[rev-vdW-DF2] OH decomposition (OH* → H* + O*) over I-modified Ru(0001) with 5.9 I adatoms per nm², in-plane cell area 1.02 nm² (remark: not checked against measurements): reaction energy at infinite separation of the adsorbed species = -0.22 eV